DFT results

Task: estimate the DFT (r2SCAN) result for Mg2Mn2S3Te (space group Pm).
Answer: formation energy per atom -1.2 eV atom⁻¹